First-principles data

We ran DFT-r2SCAN on Ni4Cu3Al7 [Amm2] and found that its cell parameter a is 2.907 Å, its lattice constant b is 4.092 Å and its unit-cell parameter c is 28.69 Å. We ran DFT-PBEsol on substitutional In on the Al site (In_Al) (site 2 of 4) in NiCu5Al4 [P3m1] (25% In doping) and found that its cell parameter a is 2.733 Å, its unit-cell parameter c is 21.51 Å, its average nearest-neighbor distance at the 12-coordinate dopant site is 2.932 Å and its relative change in volume per atom is 7.580 %. We ran DFT-r2SCAN on Ba4SrGaAl5 [P-6m2] and found that its cell parameter a is 6.020 Å and its unit-cell parameter c is 11.01 Å. We ran DFT-HSE06 on HfSiC2 [Pmc2_1] and found that its cell parameter a is 3.339 Å, its lattice constant b is 6.161 Å and its unit-cell parameter c is 4.890 Å. When Ba2PtCuSb2 [P-6m2] is calculated with DFT-r2SCAN, the cell parameter a is 4.570 Å and the unit-cell parameter c is 9.839 Å. We ran DFT-HSE06 on Na2Li2SrP2 [R-3m] and found that its cell parameter a is 4.437 Å, its unit-cell parameter c is 25.57 Å, its crystallographic density D_x is 2.393 g cm⁻³, its ⟨d_NN⟩ is 2.762 Å and its shortest interatomic distance is 2.563 Å. When Fe4Ir [I4/m] is calculated with DFT-PBEsol, the cell parameter a is 6.447 Å, the unit-cell parameter c is 2.835 Å, the crystallographic density D_x is 11.71 g cm⁻³, the ⟨d_NN⟩ is 2.459 Å and the shortest interatomic distance is 2.440 Å. When RbLiTe [P4/nmm] is calculated with DFT-HSE06, the cell parameter a is 4.946 Å, the unit-cell parameter c is 7.956 Å, the crystallographic density D_x is 3.755 g cm⁻³, the ⟨d_NN⟩ is 3.132 Å and the avg. distance from Rb to its 14 NNs is 3.912 Å. We ran DFT-r2SCAN on Al6AsP5 [Cm] and found that its cell parameter a is 6.742 Å, its lattice constant b is 11.68 Å and its unit-cell parameter c is 6.742 Å. When Cd2ZnS2Se [Cm] is calculated with DFT-HSE06, the cell parameter a is 21.43 Å, the lattice constant b is 4.095 Å and the unit-cell parameter c is 7.142 Å. We ran DFT-HSE06 on cuprite (Cu2O) and found that its cell parameter a is 4.281 Å. Experimentally, Cu2O (Pn-3m) has a = 4.27 Å (cubic, 300 K). When substitutional Hf on the Zr site (Hf_Zr) in BaZrO3 [R-3c] (1 out of 6) is calculated with DFT-r2SCAN, the cell parameter a is 5.941 Å, the unit-cell parameter c is 14.55 Å, the average nearest-neighbor distance at the 6-coordinate dopant site is 2.089 Å and the relative change in volume per atom is -0.303 %.